HSE06 run on sodium barium titanium oxide Na₂BaTiO₄ [I4̄2m] finished: computed bandgap energy = 5.7 eV
HSE06 run on RbBeP [C2/m] finished: computed bandgap energy = 2.7 eV
GW (G₀W₀@r²SCAN) run on scandium gallium fluoride Sc₂GaF₉ [P3̄m1] finished: computed bandgap energy = 11.7 eV
HSE06 run on Ag3Sb [Pmmn] finished: computed bandgap energy = 0.0 eV [experiment: Ag3Sb (phase not stated): band gap = 0 eV (metallic, no gap)]
r²SCAN+rVV10 run on Tl₂NpBr₂Cl₄ [C2/m] finished: computed bandgap energy = 1.7 eV
HSE06 run on Fe2TiO4 [C2/c] finished: computed bandgap energy = 1.2 eV [experiment: Fe2TiO4 (Fd-3m): band gap = 2.12 eV]
r2SCAN run on europium zinc phosphide Eu₂Zn₂P₃ [C2/m] finished: computed bandgap energy = 0.0 eV
HSE06 run on Ag₃Cl₂F₃ [Cm] finished: computed bandgap energy = 0.0 eV
HSE06 run on CrAsTe [Pca2₁] finished: computed bandgap energy = 1.0 eV
HSE06 run on SrPb2PuO6 [C2/m] finished: computed bandgap energy = 2.7 eV
HSE06 run on rubidium bismuth fluoride RbBiF₄ [Pmmn] finished: computed bandgap energy = 6.5 eV
HSE06 run on CuMnSnTe3 [P21/m] finished: computed bandgap energy = 0.0 eV